First-principles data

When the reaction SiH3Cl(g) → SiH2Cl* + H* (dissociative adsorption; SiH2Cl goes to the Si rest atom and H to the Si adatom) at an adatom and the nearest rest atom (bare Si and bare Si) on clean Si(111)-2×2 with adatoms (1.54 nm² supercell) is calculated with transition-state theory on rev-vdW-DF2//r²SCAN+rVV10 (remark: r2SCAN+rVV10 missed its lab check on barriers), the log10 reaction rate (s⁻¹ per free site, from the gas, 1 Torr, 400 °C) is 0.8, the log10 reaction rate (s⁻¹ per free site, from the gas, 1 Torr, 600 °C) is 1.1, the log10 reaction rate (s⁻¹ per free site, from the gas, 1 Torr, 800 °C) is 1.3, the log10 reaction rate (s⁻¹ per free site, from the gas, 1 Torr, 1000 °C) is 1.5, the common logarithm of the rate coefficient in s⁻¹ for reaction from the adsorbed state at T = 400 °C is 7.7 and the common logarithm of the rate coefficient in s⁻¹ for reaction from the adsorbed state at T = 600 °C is 8.5.

When the reaction CH2OH* → HCHO* + H* on Ni/Si-terminated NiSi(010) (axes b < a < c) is calculated with harmonic transition-state theory on rev-vdW-DF2 (remark: this method missed its lab check on barriers), the 200 °C forward rate constant, log10(k/s⁻¹) is 11.1, the 300 °C forward rate constant, log10(k/s⁻¹) is 11.4, the 400 °C forward rate constant, log10(k/s⁻¹) is 11.7 and the log10 k_b (s⁻¹ per site, unit coverages) at 300 °C is 3.2.

When an O atom (bonded to 1 In and 3 Zn; 3.70 Å from the defect) at interstitial H (charge -1; as a hydroxyl; nearest metals Zn at 2.4 Å, Ga at 2.5 Å, In at 2.7 Å, In at 2.7 Å and In at 2.7 Å) in a-In–Ga–Zn–O with cation ratio In:Ga:Zn = 2:1:3 is calculated with LAK on r²SCAN geometries (remark: such values missed their lab check; a learned potential made the glass; metals trap two of the electrons, and in HSE06 such forms are almost never as stable as charge +1; includes a lasting rearrangement of the glass), the oxygen-17 quadrupolar coupling C_Q is -2.88 MHz.

When an O3≡Ge• dangling bond near the GeO2/Ge(001) interface (3.7 Å into the amorphous GeO2 from interface 2, total charge 0, reaction: Ge• + HCl → Ge-Cl + H) is calculated with HISS (remark: one path at one site in one model; the released atom ends up bonded, not free; an end point may not be fully relaxed; not checked against measurements), the asymptotic reaction energy (separated reactants to separated products) is 0.95 eV.